When Nd8NiCr7O24 in P-1, No. 2 is calculated with r2SCAN+U, the mass per unit volume is 7.05 g/cm³ and the ΔE vs. competing phases is 6 meV/atom. We ran DFT-r2SCAN on ordered ZnSe0.2S0.8 in I-4, No. 82 and found that its mass per unit volume is 4.40 g/cm³ and its energy of cohesion is 3.12 eV atom⁻¹.